Simulation summary

1. W2Mo2S7Se [P3m1], Sb substituting for S (site 2 of 7), 1 in 28: PBE+D3(BJ) a 3.171 angstrom, cell length c 24.57 angstrom, mean dopant-site bond length (CN = 3) 2.762 angstrom, volume change per atom 1.198 %
2. D022-TiGa3 [I4/mmm], (100) surface, 9.5 Å film: SCAN density of states within about 0.2 eV of the Fermi energy 0.674 states/eV per atom
3. NiCo2(0001) [P-3m1], 18.0 Å film: LDA magnetic moment 1.31 μ_B/atom
4. Al5Cu2Ni2Ir [Cm]: PBE density of states within about 0.4 eV of the Fermi energy 0.369 states/eV per atom
5. ordered Ge0.25Si0.75O2 [Cmmm], neutral missing O atom (site 3 of 3), 24-atom cell: PBE theoretical max. energy gap near EF 2.533 eV, theoretical HOMO-LUMO energy gap ΔEHL 2.533 eV
6. ZnSnS3 [R3c]: PBE a 6.425 angstrom, cell length c 17.36 angstrom, mass density 4.499 g/cm³, average distance from each atom to its closest neighbor 2.480 angstrom, average distance d_avg from Sn to the 6 nearest atoms 2.606 angstrom
7. Pd3RbKTe4 [Fdd2]: MACE-MPA-0 (machine-learned potential) enthalpy of formation -0.64 eV per atom
8. LiCoAs [P4/nmm], (001) surface, 12.1 Å film: PBEsol workfunction 2.93 eV